When a Fe substitutional on Pt (site 3 of 3) in tetragonal NbV$_{4}$Pt$_{5}$ (space group P4/mmm, No. 123) (Fe doping level: 20%) is calculated with PBEsol+DMFT, the largest lasting magnetic moment of any d shell in the paramagnetic regime is 0.437 Bohr magnetons and the maximum equal-time d-shell moment is 1.958 Bohr magnetons.